When Au2 Sb1 Se1 (Cm) is calculated with r²SCAN, the unscreened free-carrier plasma energy ħω_p is 3.81 eV, the smallest principal value of unscreened ħω_p is 1.57 eV, the lowest-energy plasmon is 13.42 eV, the opaque-surface solar absorptance α_sol is 51 %, the fraction of daylight transmitted by a 10-nm-thick film is 29 % and the width of the hyperbolic frequency range is 0.79 eV.